* 4H-silicon carbide, Cl substituting for C complexed with P substituting for C (Cl(C)–P(C)), 4H polytype, charge -1, spin 1/2, on the hexagonal site of C and the quasi-cubic site of C, about C1 symmetry, nucleus: Si with 3 C at 1.83 to 1.84 Å and 1 Cl at 2.38 Å, with the most spin: HSE06 (remark: probably depends on the cell's size; the isotropic part lacks core polarization) ²⁹Si HFC Axx (principal value of smallest magnitude) -28.8 MHz, median-magnitude eigenvalue of A(²⁹Si) -28.9 MHz, ²⁹Si principal hyperfine coupling constant of largest magnitude -141 MHz